When B at the Σ17 (530)[001] symmetric tilt grain boundary in bcc Mo (one solute atom per 0.87 nm²) is calculated with r²SCAN (remark: not checked against measurements), the solute segregation energy at the fracture surface, lowest-energy site of both surfaces, relative to an interstitial site in bulk Mo (negative means attraction to the surface) is -3.06 eV.